Within r²SCAN, GaPd<sub>6</sub>Te in P4/mmm is found to have a compression modulus of 159 GPa. Within r²SCAN, NiSrSi in Pnma is found to have a real dielectric function ε<sub>1</sub>(633 nm) of -1.1 and an ε″(633 nm) of 11. Cu<sub>2</sub>Tm<sub>2</sub>O<sub>5</sub> in Pna2<sub>1</sub> was studied in r2SCAN+U, where its average net Bader charge per Tm atom equals 2.21 e, its average net Bader charge per Cu atom equals 1.12 e and its average net Bader charge per O atom equals -1.33 e. Within r2SCAN+U+rVV10, Ti<sub>2</sub>LiCl<sub>6</sub> in C2/m is found to have an average spin moment per Ti atom including induced moments of 1.5 μB. cesium uranyl chloride in C2/m was studied in r2SCAN+rVV10 shifted to the HSE06 gap, where its direct absorption edge (α = 1 μm⁻¹) equals 4.35 eV, its calculated E<sub>onset</sub> − E<sub>g</sub> equals 0.18 eV, its direct absorption edge (α = 10 μm⁻¹) equals 4.50 eV, its α<sub>direct</sub> at λ = 589 nm equals 0.00 per μm and its theoretical maximum power conversion efficiency of a 0.5 μm thick solar cell from direct absorption equals 0.0 %. Al<sub>5</sub>Fe<sub>6</sub>W in Cmmm was studied in r²SCAN, where its C<sub>44</sub> equals 138 GPa, its C<sub>55</sub> equals 130 GPa and its C<sub>66</sub> equals 56.9 GPa. Within r²SCAN, MnCo<sub>2</sub>NiTe<sub>6</sub> in R3 is found to have a (ρλ)_max (worst transport axis) of 31.6 ×10⁻¹⁶ Ω m² and a spin polarization of the current of 72 %. Within r²SCAN, RuCaO<sub>4</sub> in I4<sub>1</sub>/amd is found to have a Ca-site V<sub>zz</sub> of 1.35 ×10²¹ V/m², a η<sub>Q</sub>(Ca) of 0.00, a Ca NQCC (absolute value) of 1.33 MHz, a highest-frequency Ca NQR line of 0.286 MHz, a Ru-site V<sub>zz</sub> of -5.77 ×10²¹ V/m² and a η<sub>Q</sub>(Ru) of 0.00. InPtCa<sub>2</sub> in Amm2 was studied in r²SCAN, where its optical reflectivity R at 450 nm equals 50 %, its optical reflectivity R at 550 nm equals 49 %, its optical reflectivity R at 633 nm equals 49 % and its optical reflectivity R at 650 nm equals 54 %. Within r²SCAN, Pd6CuAl2 in Fmmm is found to have a formation energy from the elements of -0.61 eV atom⁻¹. Within r2SCAN+rVV10 shifted to the HSE06 gap, C<sub>13</sub>H<sub>17</sub>FO<sub>2</sub> in C2 is found to have a direct absorption edge (α = 1 μm⁻¹) of 5.26 eV, a calculated E<sub>onset</sub> − E<sub>g</sub> of 0.00 eV, a direct absorption edge (α = 10 μm⁻¹) of 5.29 eV, an α<sub>direct</sub> at λ = 589 nm of 0.00 per μm and a theoretical maximum power conversion efficiency of a 0.5 μm thick solar cell from direct absorption of 0.0 %. Within r2SCAN with spin–orbit coupling, Al<sub>2</sub>BaSe<sub>4</sub> in I4/m is found to have a r2SCAN band gap with spin-orbit coupling of 3.09 eV. Within r²SCAN, La5RuAg2 in Pbam is found to have a real dielectric function ε<sub>1</sub>(633 nm) of -4.7 and an ε″(633 nm) of 19. Al<sub>2</sub>GaSc in P4/mmm was studied in r²SCAN, where its Sc-site V<sub>zz</sub> equals -0.12 ×10²¹ V/m², its η<sub>Q</sub>(Sc) equals 0.00, its Sc NQCC (absolute value) equals 0.616 MHz, its highest-frequency Sc NQR line equals 0.132 MHz, its Ga-site V<sub>zz</sub> equals 5.87 ×10²¹ V/m² and its η<sub>Q</sub>(Ga) equals 0.00. Nb<sub>2</sub>CoCa<sub>3</sub>O<sub>9</sub> in P2<sub>1</sub>/c was studied in r2SCAN+U, where its electron m* at 2° relative to the a axis equals 2.5 mₑ, its electron effective mass along b equals 3.1 mₑ and its electron effective mass in a direction tilted 2 degrees from the perpendicular to the ab plane equals 6.6 mₑ. Within r²SCAN, Er3Ni6Al2 in Im-3m is found to have a plasma frequency of 2.31 eV, a √⟨v_F²⟩ of 2.52 ×10⁵ m/s and a ρ·λ of 26.8 ×10⁻¹⁶ Ω m². Ce<sub>2</sub>Cl<sub>5</sub>F<sub>2</sub> in Cmmm was studied in r2SCAN+U, where its average net Bader charge per Ce atom equals 2.35 e, its average net Bader charge per Cl atom equals -0.64 e and its average net Bader charge per F atom equals -0.75 e. AgPd<sub>6</sub>Ba<sub>2</sub>Ge in C2/m was studied in r²SCAN, where its volume per atom equals 22.2 A^3/atom. Within r²SCAN, Zn<sub>6</sub>Ir in Fm-3m is found to have a L* value of 70, an a* (CIELAB colour) of 3, a b* coordinate in CIELAB colour space of -4 and a colour coordinate C* (CIELAB) of 5. NiCu<sub>2</sub>O<sub>4</sub> in C2/c was studied in HSE, where its calculated energy band gap equals 1.57 eV. C10H16Cu3N10Zn in P-1 was studied in r2SCAN+rVV10 shifted to the HSE06 gap, where its real part of the refractive index at 589 nm with the electric field 45° off the b axis equals 1.67, its real part of the refractive index for E ∥ a at 589 nm equals 1.75 and its n(589 nm) at 38° from c equals 1.75. Within r2SCAN+rVV10, Cu2HgGeTe2Se2 in C2 is found to have a Se 4p partial density of states at the Fermi level per eV per Se atom of 0.011. Within r²SCAN, the 119Sn Mössbauer resonance in SnPdEu in Pnma is found to have a tin isomer shift referenced to SnO<sub>2</sub> or CaSnO<sub>3</sub> of 1.85 mm/s, a Sn Mössbauer ΔE<sub>Q</sub> of -0.88 mm/s, a Sn-site V<sub>zz</sub> of 9.91 ×10²¹ V/m² and a η<sub>Q</sub>(Sn) of 0.67. Within r2SCAN+rVV10, SnSbAs2 in Cm is found to have an average net Bader charge per Sn atom of 0.67 e, an average net Bader charge per Sb atom of 0.50 e and an average net Bader charge per As atom of -0.59 e.